Y8Sn3GeTe4 (R-3m, No. 166); r²SCAN+rVV10; mean net atomic charge of Y from Bader analysis: 1.70 e; mean net atomic charge of Sn from Bader analysis: -1.94 e; mean net atomic charge of Ge from Bader analysis: -2.10 e; mean net atomic charge of Te from Bader analysis: -1.42 e
Ni3RuGe2 (Pmc2_1, No. 26); r2SCAN; average Bader volume of Ni: 11.1 Å³; average Bader volume of Ru: 15.0 Å³; average Bader volume of Ge: 12.6 Å³
KLiInCl3 (P21/m); r²SCAN with spin–orbit coupling; spin-splitting energy ΔE (VB): 0.00 meV; k-linear spin-splitting coefficient of the valence band: 0.00 eV Å; conduction-band spin splitting Δc: 0.00 meV; spin-splitting strength α in the conduction band: 0.00 eV Å
Li5Tl2 (R-3m, No. 166); r2SCAN; stiffness coefficient c11: 57.3 GPa; stiffness coefficient c12: 11.1 GPa; stiffness coefficient c13: 6.8 GPa; stiffness coefficient c33: 74.6 GPa; stiffness coefficient c44: 14.4 GPa; stiffness coefficient c14: 11.8 GPa
K3NaMg2F9 (P-3m1, No. 164); r2SCAN; D(EF): 0.69 per eV per atom
Sr2AuAs (Amm2, No. 38); r²SCAN+rVV10; ε2 at 3 eV excluding the intraband (Drude) term: 11; ε2 at 5 eV excluding the intraband (Drude) term: 6.1
Ca2Pd3GaSi4 (P-4m2, No. 115); r2SCAN; Pd 4d orbital occupancy per atom: 9.3; centroid of the occupied Pd 4d PDOS (EF = 0): -4.13 eV; Ga 4s orbital occupancy per atom: 1.1; centroid of the occupied Ga 4s PDOS (EF = 0): -7.42 eV; Ga 4p orbital occupancy per atom: 2.4; centroid of the occupied Ga 4p PDOS (EF = 0): -4.32 eV
ScFeRh2 (Fm-3m); r2SCAN; mean atomic volume: 14.8 Å³ per atom
RbLiZnS2 (I-4m2, No. 119); r²SCAN shifted to the HSE06 gap; refractive index extrapolated to infinite wavelength: 2.05; electronic part of the relative permittivity (εel): 4.20; n at 589 nm: 2.12; optical birefringence (λ → ∞): 0.051; 589 nm birefringence: 0.060; Abbe's number: 20
TbPdGe2 (Immm, No. 71); r2SCAN; mean net atomic charge of Tb from Bader analysis: 1.61 e; mean net atomic charge of Pd from Bader analysis: -0.90 e; mean net atomic charge of Ge from Bader analysis: -0.36 e
Sr2RhAg (P2_1/m, No. 11); r2SCAN; mean net atomic charge of Sr from Bader analysis: 1.27 e; mean net atomic charge of Rh from Bader analysis: -1.56 e; mean net atomic charge of Ag from Bader analysis: -0.97 e
Rb2CoV2O7 (P-42_1m, No. 113); r²SCAN+U; total magnetic moment per atom: 0.25 μB per atom
YFeIrO6 (P-31c); r²SCAN+U; modulus of rigidity (G): 74.9 GPa; tensile modulus: 196 GPa; negative ratio of transverse to axial strain: 0.31; density: 6.92 g/cm³; hydrostatic bulk modulus: 164 GPa; universal anisotropy index A^U: 0.84
YGeF7 (P21/c); r2SCAN; hole eff. mass (b direction): 10 m_0
ScAu2In (P4/mmm, No. 123); r2SCAN; mean net atomic charge of Sc from Bader analysis: 1.67 e; mean net atomic charge of Au from Bader analysis: -1.07 e; mean net atomic charge of In from Bader analysis: 0.47 e
C17H13BF2N2O (P-1, No. 2); r²SCAN+rVV10; convex hull distance ΔE_hull: 190 meV per atom; cohesive energy (E_coh): 5.37 eV/atom; density: 1.54 g/cm³
strontium orthogermanate (Pna2_1, No. 33); r2SCAN; CBM effective mass: 0.43 m_0
Cs2NaCmCl6 (Fm-3m, No. 225); r²SCAN+rVV10; average Bader volume of Cs: 39.5 Å³; average Bader volume of Na: 8.5 Å³; average QTAIM atomic volume of Cm: 18.6 Å³; average Bader volume of Cl: 34.1 Å³
KTl2RuCl6 (Pmmn, No. 59); r²SCAN+rVV10; EFG tensor eigenvalue Vzz for Ru: -18.4 ×10²¹ V/m²; EFG asymmetry (Ru): 0.14; magnitude of e²qQ/h at the Ru site: 204 MHz; highest Ru NQR frequency: 61.1 MHz
Sr3In3Sn (C2/m), 119Sn Mössbauer spectrum; r2SCAN; Sn isomer shift relative to CaSnO3 or SnO2: 2.01 mm/s; QS(Sn): 0.37 mm/s; EFG tensor eigenvalue Vzz for Sn: -4.41 ×10²¹ V/m²; EFG asymmetry (Sn): 0.23
Ti2Rh6B (Fm-3m); r2SCAN; ε2 at 0.5 eV excluding the intraband (Drude) term: 34; ε2 at 0.75 eV excluding the intraband (Drude) term: 39; ε2 at 1 eV excluding the intraband (Drude) term: 35; ε2 at 1.25 eV excluding the intraband (Drude) term: 23; ε2 at 1.5 eV excluding the intraband (Drude) term: 24; ε2 at 2 eV excluding the intraband (Drude) term: 40
Sr3Ni3Ga4 (R3m, No. 160); r2SCAN; reflectance at a wavelength of 450 nm: 47 %; reflectance at a wavelength of 550 nm: 50 %; reflectance at a wavelength of 633 nm: 55 %; reflectance at a wavelength of 650 nm: 56 %
Sc8As3P3S (R-3m, No. 166); r2SCAN; unscreened plasma frequency: 2.38 eV; √⟨v_F²⟩: 3.59 ×10⁵ m/s; product of resistivity and mean free path: 34.1 ×10⁻¹⁶ Ω m²; ħω_p,min: 2.24 eV; largest principal plasma frequency: 2.45 eV; product of resistivity and electron mean free path along the most favourable axis: 32.0 ×10⁻¹⁶ Ω m²
Sc4Bi3Te (Cmmm, No. 65); r²SCAN+rVV10; stiffness coefficient c44: 27.8 GPa; stiffness coefficient c55: 66.4 GPa; stiffness coefficient c66: 27.8 GPa